Calculated properties

amorphous InGaZnO4 (cooled at 3 K/ps), O atom (bonded to 2 In, 1 Ga and 1 Zn; 2.76 Å from the defect) at interstitial H (charge -1; as H on metal; nearest metals In at 1.8 Å, Ga at 2.7 Å, Zn at 2.9 Å, Ga at 2.9 Å and In at 2.9 Å)
functional: DFT (r2SCAN)
remark: such values missed their lab check; a learned potential made the glass; usually not the lowest form at this charge; includes a lasting rearrangement of the glass
C_Q (e²qQ/h) of ¹⁷O: -2.49 MHz
quadrupolar asymmetry: 0.83